Crystal & System & Functional & Remark & Result \\
\hline
dried amorphous SiO2, with strained, exposed Si and 1.4 free OH per nm² & surface Si atom (bonded to 4 O, and to N of the adsorbate; 1.4 Å below the adsorbate-free surface's top heavy atom) beside intact adsorbed SiH(NMe2)3, coverage 0.69 per nm² & HSE06 ΔSCF on r2SCAN+rVV10 geometries & its lab check passed, but had no case like this; one small patch, and a learned potential made the glass; the surface is metastable, as it has a lower form; at best metastable, as a reacted form is lower & Si 2p3/2 core ionization energy (relative to the vacuum level of the surface with no adsorbate, calibrated using one experimental peak) 109.21 eV; Si 2p3/2 relative binding energy (substrate line set to zero) 0.36 eV \\
bare β-Si3N4(10-10) & Si atom (in SiH3; bonded to 3 H, and to N of the surface) of reacted SiH4 (split into SiH3 (on N) and H (on Si)), coverage 0.76 per nm² & r2SCAN ΔSCF on r2SCAN+rVV10 geometries & its lab check passed, but had no case like this; other products may be lower & Si 2p3/2 core ionization energy (relative to the vacuum level of the surface with no adsorbate, calibrated using one experimental peak) 106.51 eV; Si 2p3/2 relative binding energy (substrate line set to zero) -0.88 eV; Si 2p3/2 XPS shift due to initial-state effects, measured from the substrate's own peak -1.32 eV; final-state component of the Si 2p3/2 CLS (referenced to the substrate line) 0.44 eV \\
Y₂O₃(111) (bixbyite, clean surface) & Si atom (in C3H9Si; bonded to 3 C, and to O of the surface) of reacted SiMe3Cl (split into C3H9Si (on O and Y) and Cl (on Y)), adsorbate coverage of 0.52 per nm² & r2SCAN ΔSCF on r2SCAN+rVV10 geometries & its lab check passed, but had no case like this; other products may be lower & Si 2p3/2 core ionization energy (relative to the vacuum level of the surface with no adsorbate, calibrated using one experimental peak) 105.71 eV \\
pristine Al(111) & Si atom (bonded to 2 H and 2 I, and to Al of the surface) of intact adsorbed SiH2I2, adsorbate coverage of 0.91 per nm² & r2SCAN ΔSCF on r2SCAN+rVV10 geometries & its lab check passed, but had no case like this & EB(Si 2p3/2) (EF = 0, calibrated to one experimental line) 99.97 eV \\